When a surface O atom (bonded to 3 Al, and to Cl of the adsorbate; 0.1 Å below the adsorbate-free surface's top heavy atom) beside reacted Cl2 (split into Cl (on O) and Cl (on Al)) on Al2O3(0001) (α phase, clean surface) (coverage 0.73 per nm²) is calculated with HSE06 ΔSCF on r²SCAN+rVV10 geometries (remark: its lab check passed, but had no case like this; other products may be lower; less sure, as electrons probably drifted into a level that the hole pulls down), the oxygen 1s ionisation energy referred to the adsorbate-free surface's vacuum level after calibration against a single measured line is 538.30 eV and the O 1s binding energy shift relative to the substrate peak is 3.06 eV.
When a surface O atom (bonded to Hf, and to Hf of the adsorbate; accepting an H bond from O; level with the adsorbate-free surface's top heavy atom) beside the adsorbed product of the step O-Hf(C5H5)(NMe2)2* + H2O → O-Hf(C5H5)(NMe2)(OH)* + HNMe2 (earlier: HfCp(NMe2)3 binds at O-H and loses NMe2 as HNMe2) on hydroxylated m-HfO2(-111) slab with 2.3 singly coordinated and 2.3 bridge-bonded OH groups per nm² of surface (coverage 0.76 per nm²) is calculated with PBEsol ΔSCF on r²SCAN+rVV10 geometries (remark: its lab check passed, but had no case like this; the product may have lower forms), the oxygen 1s ionisation energy referred to the adsorbate-free surface's vacuum level after calibration against a single measured line is 535.02 eV and the O 1s binding energy shift relative to the substrate peak is -0.33 eV.
When an O atom (in a molecule with no bond to the surface; bonded to C and Hf; accepting an H bond from O) of intact adsorbed Hf(MeCp)2Me(OMe) on α-cristobalite SiO2(101) with 4.9 single silanols per nm² (coverage 0.61 per nm²) is calculated with r²SCAN ΔSCF on r²SCAN+rVV10 geometries (remark: its lab check passed, but had no case like this), the oxygen 1s ionisation energy referred to the adsorbate-free surface's vacuum level after calibration against a single measured line is 536.83 eV, the O 1s binding energy shift relative to the substrate peak is -1.15 eV, the O 1s CLS in the initial-state approximation, relative to the substrate peak is -0.47 eV and the final-state contribution to the O 1s core-level shift relative to the substrate peak is -0.68 eV.
We ran r²SCAN ΔSCF on r²SCAN+rVV10 geometries on an O atom (in OH; bonded to H, and to C of the surface) of reacted atomic O (turned into OH (with H from the slab, on C)) on 4H-SiC(000-1), with one H on each top C atom (coverage 1.02 per nm²) (remark: other products may be lower) and found that its oxygen 1s ionisation energy referred to the adsorbate-free surface's vacuum level after calibration against a single measured line is 536.06 eV.
When a surface O atom (bonded to 3 Mo, and to Hf of the adsorbate; 0.2 Å above the adsorbate-free surface's top heavy atom; one of 2 alike) beside reacted HfCl4 (split into Cl3Hf (on Mo and O) and Cl (on Mo)) on Mo(110), with half a layer of O in threefold hollows (2×1) (coverage 0.89 per nm²) is calculated with PBEsol ΔSCF on r²SCAN+rVV10 geometries (remark: its lab check passed, but had no case like this; other products may be lower), the E_B(O 1s) (E_F = 0, calibrated to one experimental line) is 531.18 eV.
When a surface O atom (bonded to Ga and In; accepting an H bond from N; 1.2 Å below the adsorbate-free surface's top heavy atom) beside reacted ZrCp(NMe2)3 (turned into C11H24N3Zr (with H from the slab, on Ga and O)) on InGaZnO4 (amorphous, 6.9 surface OH per nm²) (coverage 0.86 per nm²) is calculated with HSE06 ΔSCF on r²SCAN+rVV10 geometries (remark: its lab check passed, but had no case like this; one small patch, and a learned potential made the glass; the surface is metastable, as it has a lower form; other products may be lower), the oxygen 1s ionisation energy referred to the adsorbate-free surface's vacuum level after calibration against a single measured line is 534.47 eV and the O 1s binding energy shift relative to the substrate peak is -0.06 eV.
We ran HSE06 ΔSCF on r²SCAN+rVV10 geometries on an O atom (bonded to H and C, and to Zr of the surface; donating an H bond to O) of intact adsorbed EtOH on hydroxylated m-ZrO2(-111) at a bridging OH coverage of 4.5 nm⁻² (coverage 0.75 per nm²) (remark: its lab check passed, but had no case like this; a bond of the surface opens) and found that its oxygen 1s ionisation energy referred to the adsorbate-free surface's vacuum level after calibration against a single measured line is 537.20 eV and its O 1s binding energy shift relative to the substrate peak is 2.57 eV.